Calculated properties

At the DFT (PBEsol) level, beta-YDS (C2/m, No. 12) (+2% (001) biaxial strain, out-of-plane dimension fixed) shows a low-frequency dielectric constant of 9.8.
When BN (F-43m) is measured, the static permittivity is 7.1 (zincblende). According to DFT (r2SCAN), BN (F-43m) has a low-frequency dielectric constant of 6.9.
In experiments on unstrained MgGa2O4 (spinel, Fd-3m), the static permittivity is 9.3 (maximum value among ceramics). According to DFT (r2SCAN), magnesium gallate (Cmcm, No. 63) (in the MgAl2O4 lattice) has a low-frequency dielectric constant of 16.5.
According to DFT (PBEsol), sodium hexafluorostannate (P-31m, No. 162) has a low-frequency dielectric constant of 5.2.